First-principles data

N (P-1) by rev-vdW-DF2 => conduction-band effective mass 1.37 m₀